First-principles data

HSE06 + SOC predicts that hole carriers in BaPt in No. 194 has a Seebeck coefficient (1e+18 cm⁻³ doping, 600 K) of -23 μV/K, a Seebeck coefficient (1e+19 cm⁻³ doping, 600 K) of -22 μV/K, a Seebeck coefficient (1e+20 cm⁻³ doping, 600 K) of -18 μV/K and a Seebeck coefficient (1e+21 cm⁻³ doping, 600 K) of 36 μV/K. r²SCAN + SOC gives hole carriers in Sr$_{2}$LaBiO$_{6}$ in No. 148 a Seebeck coefficient (1e+18 cm⁻³ doping, 600 K) of 837 μV/K, a Seebeck coefficient (1e+19 cm⁻³ doping, 600 K) of 639 μV/K, a Seebeck coefficient (1e+20 cm⁻³ doping, 600 K) of 441 μV/K and a Seebeck coefficient (1e+21 cm⁻³ doping, 600 K) of 248 μV/K. r²SCAN+U predicts that BaNi(SeO4)2 in R-3 has a specific isochoric heat capacity c$_{v}$ at T = 298 K of 0.460 J/g·K. r²SCAN predicts that ThPd$_{2}$Ge$_{2}$ in No. 139 has a superconducting transition temperature for μ* = 0.10 of 1.2 K and a superconducting transition temperature for μ* = 0.16 of 0.36 K.